[r2SCAN meta-GGA] Na2LaAtO6 in R-3, no. 148: electron effective mass m* = 0.85 m0
[r²SCAN+rVV10] As2O3 in C2, no. 5: electron effective mass m* = 1.20 m0
[r2SCAN meta-GGA] LaPdSi3 in I4mm, no. 107: maximum ρλ over the transport axes = 45.6 ×10⁻¹⁶ Ω m²
[r²SCAN+rVV10] CsRb2K2P4 in C2/m, no. 12: formation energy = -0.54 eV/atom
[r2SCAN meta-GGA] Ce2RhSi3 in P6/mmm, no. 191: magnetization M = 0.21 μB/atom
[r2SCAN meta-GGA] TlCd2PaO6 in R3: n(Tl 6s) per atom summed over filled states = 0.8, occupied Tl 6s band center relative to the valence band maximum = -5.26 eV, n(Tl 6p) per atom summed over filled states = 0.7, occupied Tl 6p band center relative to the valence band maximum = -3.04 eV, n(Cd 4d) per atom summed over filled states = 9.9, occupied Cd 4d band center relative to the valence band maximum = -6.51 eV
[r²SCAN+SOC] C12H10N2O3 in P-1: valence-band spin splitting = 0.00 meV, valence-band spin-splitting constant = 0.00 eV Å, magnitude of the conduction-band spin splitting = 0.00 meV, spin-splitting coefficient α for conduction electrons = 0.00 eV Å
[HSE06 hybrid DFT] Ba3ErRu2O9 in P6_3/mmc, no. 194 (remark: 4f levels left out): calculated smallest direct band-gap energy Eg,dir = 1.69 eV